Ba2HgB2S6 (#12) was studied in r2SCAN shifted to the HSE06 gap, where its RI (long-wavelength limit) equals 2.36, its optical dielectric constant equals 5.56, its refractive index at a wavelength of 589 nm equals 2.62, its birefringence Δn at long wavelengths equals 0.324, its double refraction for 589 nm light equals 0.583 and its absorption threshold for vertical transitions at α = 1 μm⁻¹ equals 1.88 eV.